Calculated properties

Crystal	Symmetry	Case	Theory	Remark	Result
HfAs2O7	P2_1/c	self-trapped electron polaron	DFT (r2SCAN)	-	self-trapping energy 1.25 eV; level position below the CBM 3.56 eV; structural distortion energy ΔE_dist 2.31 eV; activation energy for hopping 0.96 eV
CaCuN	P4_2/mmc	vacancy on the calcium sublattice	r2SCAN with HSE06 band edges	further charges may be stable	no. of unpaired e⁻ (charge -1) 1; no. of unpaired e⁻ (charge -2) 0.00
orthorhombic Al2Mo3O12	-	aluminum-site magnesium, in the growth that favours it most	r2SCAN with HSE06 band edges	-	formation energy with the Fermi level at midgap 0.59 eV
wurtzite AlN	-	beryllium–carbon complex (Be_Al–C_N)	hybrid DFT (HSE06)	Be_Al–C_N(+6) can rearrange into a lower defect; Be_Al–C_N(+6) may not be converged; shallow levels aren't counted	highest stable charge state 6 e
B2 YbAg	-	(111) surface plane, outermost layer Ag, subsurface Yb and, on the other side, outermost layer Yb, subsurface Ag	DFT (r2SCAN)	-	surface energy averaged over both terminations 0.90 J m⁻²; tensile surface stress averaged over both faces and all in-plane directions 0.6 N/m
bixbyite In2O3	-	oxygen-site selenium	hybrid DFT (HSE06)	further charges may be stable	(4+/2+) level relative to the valence band maximum 1.09 eV; (4+/2+) level's depth below the conduction band minimum 1.51 eV; (2+/0) level relative to the valence band maximum 1.65 eV; (2+/0) level's depth below the conduction band minimum 0.94 eV
Cd0.371Zn0.629Te	F-43m	random alloy	hybrid DFT (HSE06)	-	computed electronic band gap 1.97 eV
Sr5As3H	P6_3/mcm	(0001) surface plane, outermost layer a half-occupied layer of Sr2H, subsurface Sr3As3	r2SCAN+rVV10	-	outward displacement of the outermost Sr atoms relative to the slab centre -0.11 Å; outward displacement of the outermost H atoms relative to the slab centre -0.89 Å
NaCu2HfCl8	P-1	-	r2SCAN+rVV10	-	magnitude of the Cu spin magnetic moment with spin-orbit coupling 0.34 μB
CuGeAsS	R3m	sulfur-site nitrogen, in the growth that favours it most	r2SCAN with HSE06 band edges	-	formation energy with the Fermi level at midgap 2.41 eV
ScRu2	P6_3/mmc	(0001) surface plane, outermost layer Ru, subsurface Sc and, on the other side, outermost layer Sc, subsurface 3 Ru	DFT (r2SCAN)	-	surface energy averaged over both terminations 2.36 J m⁻²; tensile surface stress averaged over both faces and all in-plane directions 1.6 N/m
wurtzite-stannite Cu2ZnSiS4	-	sulfur-site nitrogen, site 2a at 0 0.68 0.34	r2SCAN with HSE06 band edges	further charges may be stable	zero-phonon line energy E_ZPL for capture of an electron by the defect with charge 0 1.97 eV; relaxation energy for electron capture in charge state 0 0.19 eV; average vibrational quantum for electron capture by a centre of charge 0 56 meV; lower bound to the Huang-Rhys S factor for electron capture at a centre in charge state 0 3.3; classical CC-diagram barrier to nonradiative electron trapping by a defect of charge 0 4.28 eV; emission peak energy for radiative electron capture in charge state 0 1.78 eV
skutterudite IrAs3	-	arsenic-site nitrogen	r2SCAN with HSE06 band edges	further charges may be stable	no. of unpaired e⁻ (charge -1) 1; no. of unpaired e⁻ (charge -2) 0.00
ZrAuIn	F-43m	hydrogen interstitial	DD-RSH-CAM	further charges may be stable	(+/−) level relative to the valence band maximum 0.44 eV; (+/−) level's depth below the conduction band minimum 0.05 eV
Y3Au2In	P4/mmm	(100) surface, ending in 3 Y over Au2In	DFT (r2SCAN)	-	work function 3.28 eV
Ta5Mn	P4/mmm	(100) surface plane, outermost layer a half-occupied layer of Ta, subsurface Ta2Mn	DFT (r2SCAN)	-	isotropic surface stress f (tensile positive) 3.4 N/m
C20H28N8Na2NiO6	P-1	-	r2SCAN+rVV10	-	nickel site moment 1.65 μB
Sr3Ga3SbSi2O14	P321	gallium-site manganese	r2SCAN with HSE06 band edges	further charges may be stable	(2+/+) level relative to the valence band maximum 0.78 eV; (2+/+) level's depth below the conduction band minimum 4.73 eV; (+/0) level relative to the valence band maximum 2.61 eV; (+/0) level's depth below the conduction band minimum 2.90 eV; (0/−) level relative to the valence band maximum 3.96 eV; (0/−) level's depth below the conduction band minimum 1.55 eV
Mg2Zn3SeS4	I-4m2	Co on Mg's site	r2SCAN with HSE06 band edges	further charges may be stable	emission bandwidth at 300 K for hole capture by a center of charge -1 0.31 eV
Ca2V2O7	P-1	calcium vacancy diffusion, ion charge: 2, path: the easiest that leads in all three directions	r2SCAN on a learned potential's paths	-	migration barrier E_m for 3D percolation 1.36 eV
Pt2ZrGa	Cmcm	isolated Mn solute atom	DFT (r2SCAN)	it replaces Zr; with a chemical potential of -1.97 eV for the replaced atom	heat of solution with respect to the pure elemental solute -0.20 eV
CaLaCo4B4	P4/mmm	isolated Al solute atom	DFT (r2SCAN)	it replaces B; with a chemical potential of -0.79 eV for the replaced atom	heat of solution with respect to the pure elemental solute 0.19 eV
AgBi2Se3Cl	P2_1/m	bismuth-site tin, site 2e at 0.19 0.25 0.93	hybrid DFT (HSE06)	-	(+/−) level relative to the valence band maximum 0.49 eV; (+/−) level's depth below the conduction band minimum 0.61 eV
CaGeO3 perovskite	Pnma	N on O's site, site 8d at 0.21 0.54 0.71, in the growth that favours it most	r2SCAN with HSE06 band edges	-	E_form at the VBM (q = +1) 1.85 eV; E_form at the VBM (q = 0) 3.30 eV; E_form at the VBM (q = -1) 5.60 eV